First-principles data

We ran r²SCAN on r²SCAN+rVV10 geometries on a C atom (bonded to H, 2 C and Hf) of intact adsorbed HfCp(NMe2)3 on bare β-Si3N4(0001) (coverage 0.67 per nm²) (remark: the surface is metastable, as it has a lower form; partly dissociated, with a bond stretched by over 18%; at best metastable, as a reacted form is lower; less sure, as electrons probably drifted into a level that the hole pulls down) and found that its atoms-in-molecules (AIM) charge on C with the core vacancy present and its charge counted is -1.31 e and its gain in QTAIM electron population of the adsorbate due to the core hole (exaggerates the charge transfer) is 0.24.